{"compound": "wz-ZnO with Sc and compensating vacancies on 12.5% and 6.25% of the cation lattice sites, respectively", "system": "zero external stress, random alloy modelled by one Zn39Sc6O48 SQS, no domain walls", "method": "HSE06", "remark": "the same calculation in r2SCAN+rVV10 missed its lab check", "piezoelectric charge constant d33 [pm/V]": 17.0, "piezoelectric charge constant d31 [pm/V]": -6.5, "piezoelectric charge constant d15 [pm/V]": -7.6, "thin-film piezoelectric coefficient d33,f along c, substrate-clamped [pm/V]": 9.59}